Calculated properties

Q: What does r²SCAN give for tetragonal La2YAl [No. 123]?
A: The volume per atom is 29.8 Å³ per atom.